{"formula": "In at the Σ27 (115)[1-10] symmetric tilt grain boundary in fcc Cu", "case": "substituting for Cu 2.6 Å from the boundary plane, one solute atom per 1.00 nm²", "xc": "DFT-r2SCAN", "remark": "this method missed its lab check", "segregation energy ΔE_seg from a bulk Cu substitutional site (negative if bound) [eV]": -0.11}